| formula | symmetry | case | functional | remark | result |
|---|---|---|---|---|---|
| (010)-oriented PtPd5Cu6 surface | No. 65 | film thickness 6.3 Å | PBEsol | - | calculated band gap 0.00 eV |
| Zr2TiGeO8 | No. 3 | Bi_{Ge} defect, 1/4 substitution | MACE-MPA-0 (machine-learned potential) | doubtful: it relaxed to a cell whose proportions differ from the given one's by over 8% | substitution energy 1.71 eV |
| Ba4CuAgO8 | No. 65 | - | OFR2 | doubtful: it includes the strain energy of another functional's geometry | formation energy -1.82 eV/atom |
| Nb2Co | - | (101) film, about 10 Å thick, with Fe for the outermost Co | SG4 | - | density of states within about 0.2 eV of the Fermi level 1.209 states/eV per atom |
| Ti3WCo2 | No. 123 | - | EAM (force field) | - | shear modulus (Hill average) 54.88 GPa; Young's modulus (Hill average) 147.0 GPa; elastic constant C11 191.8 GPa; elastic constant C12 130.7 GPa; elastic constant C13 137.2 GPa; elastic constant C33 176.0 GPa |
| TaW3 | Immm | (100) surface, 9.5 Å film | r²SCAN | - | density of states within about 0.2 eV of the Fermi level 0.704 states/eV per atom |
| Nb2VWC3 | R3m | (11-20) surface, 4.6 Å film | optB88-vdW | - | calculated band gap 0.00 eV |
| (100)-oriented ZrNb2VN4 surface | No. 44 | film thickness 4.5 Å | PBEsol | - | surface energy 2.73 J/m2 |
| (010)-oriented TaNb2Mo3 surface | No. 38 | film thickness 4.8 Å | MS-B86bl | - | work function 3.55 eV |
| (100)-oriented Pt2CuZn surface | No. 139 | film thickness 7.9 Å | HSE06 | - | density of states within about 0.2 eV of the Fermi level 0.358 states/eV per atom |
| ScZr2Rh4Zn | No. 166 | Au_{Zn} defect, 1/4 substitution | HSE06 | - | density of states within about 0.4 eV of the Fermi level 0.387 states/eV per atom |
| BeCu2I4 | No. 121 | - | SevenNet-0 (machine-learned potential) | - | lowest optical phonon at the zone centre (negative if imaginary) 41.26 cm⁻¹ |